DFT results

In4Al3As4P3 [No. 160] by r2SCAN meta-GGA -> crystallographic density D_x 4.452 g/cm3, ⟨d_NN⟩ 2.496 Å, cell parameter a 4.122 Å, length of lattice vector c 70.94 Å, ⟨d⟩ from the P site to its 4 NNs 2.511 Å
CaAuCdGe2 [I-4m2] by r2SCAN meta-GGA -> crystallographic density D_x 7.712 g/cm3, ⟨d_NN⟩ 2.711 Å, cell parameter a 4.356 Å, length of lattice vector c 11.23 Å, ⟨d⟩ from the Ca site to its 16 NNs 3.431 Å
HgCd6Te7 [No. 119] by r2SCAN meta-GGA -> crystallographic density D_x 5.931 g/cm3, ⟨d_NN⟩ 2.842 Å, cell parameter a 4.644 Å, length of lattice vector c 45.91 Å, ⟨d⟩ from the Cd site to its 4 NNs 2.842 Å
Gd2Sn2O7 [C2/m] by GGA-PBEsol -> crystallographic density D_x 6.106 g/cm3, ⟨d_NN⟩ 2.015 Å, cell parameter a 6.902 Å, unit cell dimension b 9.766 Å, length of lattice vector c 5.463 Å, angle between the a and c axes of the conventional cell 101.3 °
CaGdIrPt [No. 38] by GGA-PBEsol -> crystallographic density D_x 11.25 g/cm3, ⟨d_NN⟩ 2.802 Å, cell parameter a 4.157 Å, unit cell dimension b 3.884 Å, length of lattice vector c 10.69 Å, ⟨d⟩ from the Gd site to its 7 NNs 2.972 Å
LiLu2RuO6 [No. 12] by GGA-PBEsol -> crystallographic density D_x 8.274 g/cm3, ⟨d_NN⟩ 1.990 Å, cell parameter a 9.514 Å, unit cell dimension b 5.307 Å, length of lattice vector c 5.280 Å, angle between the a and c axes of the conventional cell 123.5 °
Ta6AlGa [No. 115] by r2SCAN meta-GGA -> crystallographic density D_x 14.18 g/cm3, ⟨d_NN⟩ 2.657 Å, cell parameter a 5.173 Å, length of lattice vector c 10.35 Å, mean radius of the first coordination shell around the tantalum site 3.001 Å
MgBeSnPbAs4 [P1] by GGA-PBEsol -> crystallographic density D_x 5.423 g/cm3, ⟨d_NN⟩ 2.405 Å, cell parameter a 7.232 Å, unit cell dimension b 7.234 Å, length of lattice vector c 13.02 Å
V2RuNi2Si4 [No. 156] by GGA-PBEsol -> crystallographic density D_x 5.721 g/cm3, ⟨d_NN⟩ 2.365 Å, cell parameter a 3.789 Å, length of lattice vector c 10.10 Å, ⟨d⟩ from the Ru site to its 8 NNs 2.451 Å
Al6N2P3As [No. 156] by r2SCAN meta-GGA -> crystallographic density D_x 2.884 g/cm3, ⟨d_NN⟩ 2.134 Å, cell parameter a 3.638 Å, length of lattice vector c 17.97 Å, mean radius of the first coordination shell around the aluminum site 2.216 Å
CoNi2Si4 [No. 166] by r2SCAN meta-GGA -> crystallographic density D_x 5.397 g/cm3, ⟨d_NN⟩ 2.297 Å, cell parameter a 3.575 Å, length of lattice vector c 24.07 Å, mean radius of the first coordination shell around the silicon site 2.378 Å
Cu6Ga2BiSb [P-6m2] by r2SCAN meta-GGA -> crystallographic density D_x 8.433 g/cm3, ⟨d_NN⟩ 2.472 Å, cell parameter a 4.376 Å, length of lattice vector c 10.11 Å, ⟨d⟩ from the Ga site to its 8 NNs 2.729 Å
Si24H56BiI9N4 [P-1] by GGA-PBEsol -> crystallographic density D_x 2.015 g/cm3, ⟨d_NN⟩ 1.569 Å, length of lattice vector c 16.96 Å, mean radius of the first coordination shell around the silicon site 1.498 Å
Li3InSc8Ni4 [No. 139] by r2SCAN meta-GGA -> crystallographic density D_x 4.001 g/cm3, ⟨d_NN⟩ 2.780 Å, cell parameter a 6.338 Å, length of lattice vector c 15.09 Å, ⟨d⟩ from the In site to its 14 NNs 3.271 Å
NaCa2Ga4 [No. 71] by GGA-PBEsol -> crystallographic density D_x 3.947 g/cm3, ⟨d_NN⟩ 2.787 Å, cell parameter a 3.779 Å, unit cell dimension b 4.409 Å, length of lattice vector c 19.29 Å, ⟨d⟩ from the Na site to its 12 NNs 3.189 Å
ZrNbAg12Sb2 [No. 139] by r2SCAN meta-GGA -> crystallographic density D_x 9.479 g/cm3, ⟨d_NN⟩ 2.929 Å, cell parameter a 8.596 Å, length of lattice vector c 8.165 Å, ⟨d⟩ from the Ag site to its 12 NNs 2.990 Å